First-principles data

## O<sub>8</sub>SnZr<sub>3</sub> (Pmmm)
G0W0 with spin-orbit coupling results
theoretical E<sub>gap</sub>: 4.58 eV